Calculated properties

Crystal; Space group; Case; Method; Remark; Result
rhombohedral Hf1 Li2 O6 W1; R3, no. 146; neutral Li interstitial (Li_i), 40 atoms/cell; r²SCAN+rVV10; doubtful; "net μ_spin per cell 0.131 Bohr magnetons; largest single-site spin moment (m_max) 0.050 Bohr magnetons"
rhombohedral Ag1 Sb1 Te2(11-20) slab; R-3m, no. 166; 8.6 Å slab; PET-OMAD-S (machine-learned potential); -; surface energy σ 0.39 J m-2